HSE06-D3(BJ)//r²SCAN+rVV10 predicts that the etch step (*O)3SiF + H(g) → (*O)2SiHF + *O• (H• breaking the Si-O back bond, from the Si side) on amorphous SiO2 with 4.1 F per nm² (at a site where one Si atom starts bonded to F at 1.56, O at 1.61, O at 1.62, O at 1.63 Å, 1.45 nm² cell) (remark: this method missed its lab check on barriers; one patch of a glass that a learned potential made; one site of one small amorphous model; semilocal DFT tends to lower or remove radicals' barriers; the surface is metastable, as it has a lower form) has a reaction barrier with respect to the adsorbed reactant of 2.60 eV, a transition state energy with respect to the separated reactants of 2.57 eV, an activation energy of the reverse reaction of 1.58 eV and an effective barrier, defined as the largest rise from any state to a later state of 2.60 eV.